formula; space group; case; functional; distance from the Na atom to its nearest neighbour, O (charge +1) [Å]; displacement of the Na atom from the lattice site (charge +1) [Å]
cubic SrTiO3; Pm-3m; Na on Ti's site; DFT-r2SCAN; 2.11; 0.24